First-principles data

[LAK] SnPbGe2Te6 (P312, No. 149) (remark: doubtful: it includes the strain energy of another functional's geometry): E_mix (ref. SnGeTe3 and PbGeTe3, both P-31m) = -38.55 meV/atom